Computed values

At the HSE06 hybrid DFT level, Nb2TaO6 in P42/mnm, no. 136 shows a largest local moment of 0.19 μB and a magnetization of 0.11 T.
According to r2SCAN meta-GGA, ZnRh2Ca2 in Immm, no. 71 has a volume of 20.1 Å³ per atom.
In experiments on WC (P-6m2), the density is 15.7 g/cm³ (simple hexagonal) and the cohesive energy is 8.31 eV per atom (hexagonal, atomization energy from thermochemical data at 298 K). At the r2SCAN+rVV10 level, α-WC shows a ρ_calc of 15.69 g/cm³, an energy above the convex hull of competing phases of -190 meV per atom, a cohesive energy of the solid of 8.26 eV atom⁻¹ and a total DOS at the Fermi energy of 0.14 per eV per atom.
At the r2SCAN meta-GGA level, the (201) facet of InBa3N in P4/mbm, no. 127 shows an electron work function of 2.46 eV.
At the a learned potential, quasi-harmonic to first order, on a structure that the potential relaxed and DFT didn't level, Zr26YP27 in Fm-3m, no. 225 shows a thermal expansion coefficient along the c axis at 300 K from a machine-learned potential of 8.3 10⁻⁶/K.
According to r2SCAN meta-GGA, monoclinic Ni3Ta has a magnetization M of 0.00 Bohr magnetons per atom.
According to r2SCAN+rVV10, the (1-10) surface of Sn15SiH64 in P1 has a γ_surf of 0.09 J m⁻².
According to r2SCAN+U, TiCrLi4O6 in C2, no. 5 has a modulus of rigidity of 80 GPa and a Young's modulus of 195 GPa.
According to r2SCAN meta-GGA, TiLiO2 in I41/amd, no. 141 has a formation energy from the elements of -2.87 eV atom⁻¹.
At the r2SCAN+rVV10 level, ScGe3Te6 in P21/m, no. 11 shows an exfoliation energy per unit area of 24.8 meV/Å^2 and an E_exf (no vdW term) of 7.94 meV/Å^2.
At the r2SCAN meta-GGA level, the (061) facet of Y3Ge7 in Cmmm, no. 65 shows a γ_surf of 0.70 J m⁻².
According to HSE06+D3, Mg2P2Se6 in R-3, no. 148 has a calculated smallest valence-to-conduction band separation at the same k-point of 3.00 eV, a calculated band gap including spin-orbit coupling of 2.98 eV, a ρ_calc of 4.33 g/cm³ and an energy above the convex hull of competing phases of -91 meV per atom.
According to r2SCAN+rVV10, nordenskiöldine (CaSnB2O6) has a modulus of rigidity of 65 GPa and a Young's modulus of 169 GPa.
According to r2SCAN meta-GGA, Pb2CaO3 in Pnma, no. 62 has a B_0 of 28 GPa.
According to r2SCAN meta-GGA, SnGa4S4 in Pa-3, no. 205 has a calculated bandgap of 2.29 eV.
According to r2SCAN meta-GGA, the (100) surface of Hf3Ge2 in P4/mbm has a ΔE_ads of undissociated H2O at the r²SCAN level of -1.13 eV.
According to r2SCAN+rVV10, HgMg2S3 in Cc, no. 9 has a B_0 of 61 GPa.
According to r2SCAN meta-GGA, Er3Au4Al4 in Immm has a modulus of rigidity of 49 GPa and a Young's modulus of 129 GPa.
According to r2SCAN meta-GGA, HoMn6Sn4Ge2 in P6/mmm has a formation energy from the elements of -0.25 eV atom⁻¹.
According to r2SCAN meta-GGA, the (11-1) facet of Ag24Sb7AsS32 in Cm, no. 8 has a γ_surf of 0.29 J m⁻².
According to HSE06 hybrid DFT, Li6Mn2O7 in P-1 has a calculated bandgap of 3.74 eV.
In experiments on AlNbNi2 (Fm-3m), the band gap is 0 eV (Heusler, a metal, no gap). According to r2SCAN meta-GGA, L21 AlNbNi2 has a calculated bandgap of 0.00 eV.
According to r2SCAN+rVV10, the (110) facet of V2TiO4 in Fd-3m, no. 227 (remark: may be polar) has a γ_surf of 2.06 J m⁻².
According to r2SCAN meta-GGA, the (110) facet of In2NiO4 in Imma, no. 74 (remark: may be polar) has a γ_surf of 1.34 J m⁻².